DFT results

SiCl₄ at the mono-Cl-terminated Ge(111) surface, one Cl per topmost Ge, molecular adsorption, coverage 0.80 nm⁻²; r²SCAN+rVV10; shortest nonbonded distance from adsorbate Cl to surface Cl: 3.66 Å; largest change in Si-Cl bond length on adsorption: 0.001 Å